Computed values

Sb3Al2AsN2P2 (space group Cm) was studied in vdW-DF-cx, where its calculated bandgap energy equals 0.00 eV. CuC2N3 (space group Cmcm) (+1% biaxial strain in the (001) plane) was studied in TPSS, where its calculated bandgap energy equals 2.62 eV. Within HSE06, Ru2GeAl (space group P4/mmm) (on the lattice of Ru2GeSn) is found to have a calculated bandgap energy of 0.00 eV. Within HSE06, Cs2RbInF4 (space group P2/m) is found to have a calculated bandgap energy of 4.22 eV. Within DD-RSH-CAM, Ba3SrNb2O9 (space group P-3m1) is found to have a calculated bandgap energy of 5.73 eV. half-Heusler ErPtSb was studied in HSE12 (remark: doubtful), where its calculated bandgap energy equals 0.81 eV. MoSnS4 (space group I-4) was studied in PBEsol+DMFT, where its calculated bandgap energy equals 0.28 eV. Within PBEsol+SOC, Fe3Co2 (space group Fmmm) is found to have a calculated bandgap energy of 0.00 eV.